Calculated properties

reactant complex of the gas-phase reaction MoO2(acac)2 + SiH3NHSiH3 → MoO(N(SiH3)2)(acac)2(OH), singlet; second reactant: a molecular model of an imide bridge; surface modeled: silicon nitride; acac: acetylacetonate / PBE0-D3(BJ)//ωB97X-D3(BJ) (remark: not checked against measurements) / enthalpy minus the summed enthalpies of the isolated reactants, all at 298 K -38.4 kJ/mol
the product complex of the gas-phase ligand exchange ReF6 + TiCl4 → ReClF5 + TiCl3F, doublet / PBE0-D3(BJ)//ωB97X-D3(BJ) (remark: not checked against measurements; strong spin-orbit coupling is left out) / enthalpy minus the summed enthalpies of the isolated reactants, all at 298 K -26.9 kJ/mol
entrance-channel complex of the gas-phase Al(CH3O)(CH3)2 + CH3OH → Al(CH3O)2(CH3) + CH4 protolysis, spin singlet / PBE0-D3(BJ)//ωB97X-D3(BJ) (remark: not checked against measurements) / enthalpy minus the summed enthalpies of the isolated reactants, all at 298 K -80.5 kJ/mol
entrance-channel complex of the gas-phase In(CH3)3 + CH3SH → In(CH3S)(CH3)2 + CH4 protolysis, spin singlet / r²SCAN-D4//ωB97X-D3(BJ) (remark: not checked against measurements) / enthalpy minus the summed enthalpies of the isolated reactants, all at 298 K -43.6 kJ/mol
product complex of the gas-phase silylation Ni(Me-amd)2 + Si2H6 → Ni(Me-amd)(SiH3) + SiH3N(C(CH3)(NCH3))(CH3), singlet; Me-amd: N,N'-dimethylacetamidinate / PBE0-D3(BJ)//ωB97X-D3(BJ) (remark: not checked against measurements) / enthalpy minus the summed enthalpies of the isolated reactants, all at 298 K -74.4 kJ/mol
reactant complex of the gas-phase abstraction Rh(EtCp)(CO)2 + OH → Rh(cyclo[C(CHCH3)CHCHCHCH])(CO)2 + H2O, multiplicity: doublet / PBE0-D3(BJ)//ωB97X-D3(BJ) (remark: not checked against measurements) / enthalpy minus the summed enthalpies of the isolated reactants, all at 298 K -66.5 kJ/mol
reactant complex (RC) for Sb(N(CH3)2)3 + H → Sb(CH3NCH2)(N(CH3)2)2 + H2, a gas-phase abstraction, multiplicity: doublet / r²SCAN-D4//ωB97X-D3(BJ) (remark: not checked against measurements) / enthalpy minus the summed enthalpies of the isolated reactants, all at 298 K -59.4 kJ/mol
the reactant complex of the gas-phase protolysis MoO(CH3O)Cl3 + CH3OH → MoO(CH3O)2Cl2 + HCl, singlet / ωB97M-V//ωB97X-D3(BJ) (remark: not checked against measurements) / enthalpy minus the summed enthalpies of the isolated reactants, all at 298 K -66.5 kJ/mol
the product complex of the gas-phase protolysis Ir(EtCp)(CO)2 + HCl → IrCl(CO)2 + EtCpH, singlet; EtCpH: 1-ethylcyclopentadiene / PW6B95-D3(BJ)//ωB97X-D3(BJ) (remark: not checked against measurements) / enthalpy minus the summed enthalpies of the isolated reactants, all at 298 K -24.7 kJ/mol
the product complex of the gas-phase ligand exchange In(C2H5)F2 + Zn(C2H5)2 → In(C2H5)2F + Zn(C2H5)F, singlet / r²SCAN-D4//ωB97X-D3(BJ) (remark: not checked against measurements) / enthalpy minus the summed enthalpies of the isolated reactants, all at 298 K -201.9 kJ/mol
entrance-channel complex of the gas-phase BBr3 + PH3 → BBr2PH2 + HBr protolysis, spin singlet / PW6B95-D3(BJ)//ωB97X-D3(BJ) (remark: not checked against measurements) / enthalpy minus the summed enthalpies of the isolated reactants, all at 298 K -44.3 kJ/mol
reactant complex of the gas-phase silylation Cu(dmap)2 + SiHCl3 → Cu(SiCl3)(dmap) + Hdmap, doublet; Hdmap: 1-dimethylamino-2-propanol, dmap: 1-dimethylamino-2-propoxide / PW6B95-D3(BJ)//ωB97X-D3(BJ) (remark: not checked against measurements) / enthalpy minus the summed enthalpies of the isolated reactants, all at 298 K -27.3 kJ/mol